{"formula": "hexagonal Th5Sn3", "sg": "P6_3/mcm", "xc": "r2SCAN", "imaginary part of the interband dielectric function at 0.5 eV": 49, "imaginary part of the interband dielectric function at 0.75 eV": 42, "imaginary part of the interband dielectric function at 1 eV": 41, "imaginary part of the interband dielectric function at 1.25 eV": 34, "imaginary part of the interband dielectric function at 1.5 eV": 27, "imaginary part of the interband dielectric function at 2 eV": 23}
{"formula": "AuTi2S4", "sg": "Fd-3m", "xc": "r2SCAN", "logarithmic volume derivative of the magnetic moment": 3.24, "bulk modulus of elasticity [GPa]": 97.3}
{"formula": "orthorhombic Li2CoGaF8", "sg": "Cmmm", "xc": "r2SCAN+U", "mean-field ordering temperature [K]": 10, "Curie-Weiss temperature θ_CW [K]": -9.4, "energy span of the magnon dispersion [meV]": 1.3, "maximum spin-wave velocity [km s⁻¹]": 1.1}
{"formula": "MoTe3", "sg": "P21/c", "xc": "r2SCAN+rVV10 shifted to the HSE06 gap", "calculated absorption edge offset above E_g [eV]": 0.03, "absorption threshold for vertical transitions at α = 10 μm⁻¹ [eV]": 0.87, "direct contribution to the absorption coefficient at 589 nm [per μm]": 34, "ideal solar cell efficiency for a 0.5 μm thick absorber with direct absorption only [%]": 13.5}